Within r2SCAN+rVV10, NaBiIn2Br6 [P21/c] is found to have a shortest Bi–Br bond length of 2.86 Å, a shortest Na–Br bond length of 2.90 Å and a shortest In–Br bond length of 3.18 Å.